First-principles data

At the r2SCAN+D4 level, hexagonal LaSiC6 in P6/mmm, hexagonal shows a calculated bandgap energy of 0.00 eV.